Computed values

Within optB88-vdW, the (100) surface of Sr2Ag2Ga (C2/c) (10.0 Å film) is found to have a near-Fermi-level density of states (DOS, window half-width ≈ 0.2 eV) of 0.650 states/eV per atom.
Within optPBE-vdW, the (101̄0) surface plane of Co2 Cu1 Ni2 (#164) (film 4.3 angstroms in thickness) is found to have a near-Fermi-level density of states (DOS, window half-width ≈ 0.2 eV) of 1.286 states/eV per atom, a spin polarization around the Fermi energy of -75.96 % and a largest single-site spin moment (m_max) of 1.858 μB.
The (100) surface plane of As1 La1 O1 Rh1 (#129) (film 4.1 angstroms in thickness) was studied in GGA-PBEsol, where its near-Fermi-level density of states (DOS, window half-width ≈ 0.2 eV) equals 0.862 states/eV per atom.
Within LDA, a (100)-oriented slab of Ni3 Ru4 (approximately 8 Å thick, {221} in cubic notation, with rhodium replacing the outermost ruthenium) is found to have a near-Fermi-level density of states (DOS, window half-width ≈ 0.2 eV) of 1.510 states/eV per atom.
Within r²SCAN, the (001) surface plane of Au1 Ni1 (#129) (film 13.9 angstroms in thickness) is found to have a near-Fermi-level density of states (DOS, window half-width ≈ 0.2 eV) of 0.726 states/eV per atom, a spin polarization around the Fermi energy of -57.25 % and a largest single-site spin moment (m_max) of 0.779 μB.
A (100)-oriented slab of Au2 Bi1 Pd2 (with a thickness of about 14 Å, orientation given in the ordered crystal's own axes) was studied in HSE12, where its near-Fermi-level density of states (DOS, window half-width ≈ 0.2 eV) equals 0.333 states/eV per atom.
Within r²SCAN, the (110) surface plane of Bi3 Ca2 (#12) (film 12.0 angstroms in thickness) is found to have a near-Fermi-level density of states (DOS, window half-width ≈ 0.2 eV) of 0.457 states/eV per atom.
Within HSE06, a (101̄0)-oriented slab of Ca2 In6 Mg1 (ca. 11 Å thick, in the ordered crystal's own setting, outermost In sites occupied by Tl) is found to have a near-Fermi-level density of states (DOS, window half-width ≈ 0.2 eV) of 0.339 states/eV per atom.
Within GGA-PBEsol, a (110)-oriented slab of In1 Pt2 Sc1 (≈7-Å-thick layer) is found to have a near-Fermi-level density of states (DOS, window half-width ≈ 0.2 eV) of 0.355 states/eV per atom.
Within r2SCAN+D3(BJ)-ATM, the (11-20) surface of CaScCu2Ga2 (P-3m1) (6.4 Å film) is found to have a near-Fermi-level density of states (DOS, window half-width ≈ 0.2 eV) of 0.707 states/eV per atom.
Within HSE06, a (101̄0)-oriented slab of Ti1 V2 (≈13-Å-thick layer) is found to have a near-Fermi-level density of states (DOS, window half-width ≈ 0.2 eV) of 1.101 states/eV per atom.
A (11-20) film of Zr2WVC4 (about 8 Å thick) was studied in GGA-PBEsol, where its near-Fermi-level density of states (DOS, window half-width ≈ 0.2 eV) equals 0.404 states/eV per atom.